- Al-site Ru at the [001] symmetric tilt Σ5 (310) boundary in the L1₂ intermetallic Al3Sc, Al-site substitution, d = 0.9 Å from the GB plane, GB area per solute 1.06 nm²: r2SCAN (remark: not checked against measurements) energy change on moving the solute from a substitutional site in bulk Al3Sc to the segregation site -1.64 eV